DFT results

| compound | symmetry | case | measured | theory | remark | result |
|---|---|---|---|---|---|---|
| CuRu₄Nb₃ | I4/mmm | neutral Cu_Nb center (14-fold site), 32-atom simulation cell | - | GAM | - | density of states within about 0.4 eV of the Fermi level 0.516 states/eV per atom |
| AlFeMn | I4mm | (110) surface, 9.4 Å thick | - | HSE12 | - | calculated band gap 0.00 eV |
| Mg3Rh3In | R-3m | neutral In interstitial, 28-atom cell, from the pure elements | - | SCAN+rVV10 | doubtful: it includes the strain energy of another functional's geometry | formation energy -1.06 eV |
| Pd₆SeS | Amm2 | - | - | r2SCAN | - | density of states within about 0.4 eV of the Fermi level 0.496 states/eV per atom |
| γ-tellurium dioxide | - | P_O center (next to 1 Te), site fraction 1/16 | - | PBEsol+D3(BJ) | doubtful: it includes the strain energy of another functional's geometry | substitution energy 4.50 eV |
| In₃Ag₆Au₅ | P3m1 | - | - | PBEsol | - | elastic constant C33 166.3 GPa; elastic constant C44 32.51 GPa; Poisson's ratio (Hill average) 0.382 |
| Al₄NiSc | P2₁/m | - | - | r2SCAN | - | density of states within about 0.4 eV of the Fermi level 0.301 states/eV per atom |
| Ba2Sb3AsP2 | P1 | - | - | PET-OMAD-S (machine-learned potential) | - | transverse speed of sound in a polycrystal 1.833 km/s; elastic Debye temperature 196.1 K |
| Al₈As₅Sb₃ | P1 | Sn_Sb center (site 3 of 3), site fraction 1/6 | - | SevenNet-l3i5 (machine-learned potential) | - | substitution energy 0.68 eV |
| Ta2W3 | - | (001) film, about 8 Å thick ({100} on the underlying cubic axes), with Mo for the outermost W | - | PBEsol | - | density of states within about 0.2 eV of the Fermi level 1.442 states/eV per atom |
| manganese gallium nitride (Mn₃GaN) | Pm3̄m | - | ordered moment 2.34 μB (cubic, for Mn, 4.2 K) | r2SCAN | - | density of states within about 0.4 eV of the Fermi level 0.737 states/eV per atom; spin polarisation near the Fermi level -35.76 %; largest spin moment on one atom 2.866 μB |
| Ti2Sn | P6_3/mmc | Er replacing Sn, dopant: Er, 16.7% | - | PBEsol | - | lattice constant a 4.688 Å; lattice constant c 5.656 Å; mean distance from the doped site to its 11 nearest neighbours 2.950 Å; change in volume per atom 1.383 % |